Calculations on monoclinic NbTi$_{3}$O$_{8}$ (space group C2/m) ((001) biaxial strain, ε = -2.4%) with PET-MAD-S 1.6 (machine-learned potential) yield a strain energy per atom of 10.26 meV atom⁻¹ and an average in-plane normal stress (+ tensile, − compressive) of -6.548 GPa.

Calculations on an atomically thin sheet of GeBi$_{2}$Te$_{4}$ (biaxial strain ε$_{∥}$ = +2%) with PBEsol yield a strain energy per atom of 5.276 meV atom⁻¹ and a mean in-plane 2D stress (positive = tensile) of 1.980 N/m.

Calculations on Al4SbAs3 (space group P-43m) (+1.5% biaxial strain in the (001) plane) with MACE-MPA-0+D3(BJ) (machine-learned potential) yield a strain energy per atom of 2.820 meV atom⁻¹ and an average in-plane normal stress (+ tensile, − compressive) of 1.239 GPa.

Calculations on tetragonal TiNbCuAl$_{5}$ (space group P4/mmm) ((001) biaxial strain, ε = -2%) with PET-MAD-S 1.6 (machine-learned potential) yield a strain energy per atom of 11.06 meV atom⁻¹ and an average in-plane normal stress (+ tensile, − compressive) of -6.110 GPa.